According to hybrid DFT (HSE06), Ba3Sn2O7 (I4/mmm) has a computed direct gap E<sub>g</sub>^dir of 3.87 eV.
At the DFT (r2SCAN) level, pyrochlore lutetium titanate shows a computed direct gap E<sub>g</sub>^dir of 3.13 eV.
At the hybrid DFT (HSE06) level, Na<sub>8</sub>As<sub>2</sub>Te (R-3m, #166) shows a computed direct gap E<sub>g</sub>^dir of 1.06 eV.
According to hybrid DFT (HSE06), CaTi<sub>2</sub>SnO<sub>6</sub> (Amm2, #38) has a computed direct gap E<sub>g</sub>^dir of 2.87 eV.
At the hybrid DFT (HSE06) level, CuGa<sub>2</sub>AsTe<sub>2</sub> (I-4m2, #119) shows a computed direct gap E<sub>g</sub>^dir of 0.87 eV.
At the hybrid DFT (HSE06) level, K2WSe4 (Pnma) shows a computed direct gap E<sub>g</sub>^dir of 1.82 eV.
According to hybrid DFT (HSE06), zincblende beryllium selenide (F-43m, #216) has a computed direct gap E<sub>g</sub>^dir of 5.44 eV. Experimentally, it has a smallest direct gap of 5.5 eV (zincblende, direct gap at zone centre).
At the HSEsol level, CaNbO4 (P-1) shows a computed direct gap E<sub>g</sub>^dir of 4.82 eV and a theoretical density of 3.96 g/cm3.
At the hybrid DFT (HSE06) level, Ba3P4 (Fdd2) shows a computed direct gap E<sub>g</sub>^dir of 1.11 eV.
At the DFT (r2SCAN) level, CaLaMgSbO6 (Pc) (no spin) shows a computed direct gap E<sub>g</sub>^dir of 4.76 eV.
According to hybrid DFT (HSE06), ordered Hg<sub>0.4</sub>Cd<sub>0.4</sub>Zn<sub>0.2</sub>Te (I-4m2, #119) has a computed direct gap E<sub>g</sub>^dir of 0.88 eV.
At the hybrid DFT (HSE06) level, Na<sub>4</sub>B<sub>2</sub>O<sub>5</sub> (C2/c, #15) shows a computed direct gap E<sub>g</sub>^dir of 5.70 eV.
According to hybrid DFT (HSE06), AgIn<sub>2</sub>Te<sub>3</sub>I (P1, #1) has a computed direct gap E<sub>g</sub>^dir of 1.64 eV and a computed SOC-corrected band gap of 1.41 eV.
At the hybrid DFT (HSE06) level, ZnBe<sub>3</sub>Te<sub>4</sub> (P-43m, #215) shows a computed direct gap E<sub>g</sub>^dir of 2.71 eV and a computed SOC-corrected band gap of 2.40 eV.
According to hybrid DFT (HSE06), zinc diselenide (ZnSe<sub>2</sub>) (P-42<sub>1</sub>m, #113) has a computed direct gap E<sub>g</sub>^dir of 2.49 eV and a computed SOC-corrected band gap of 2.02 eV.
According to hybrid DFT (HSE06), stannite Cu<sub>2</sub>CdSiTe<sub>4</sub> (I-42m, #121) has a computed direct gap E<sub>g</sub>^dir of 1.32 eV, a theoretical density of 5.72 g/cm3 and a decomposition energy (negative if stable) of -12 meV/atom. Experimentally, Cu2CdSiTe4 (I-42m) has a density of 5.86 g/cm³ (stannite, 300 K, X-ray).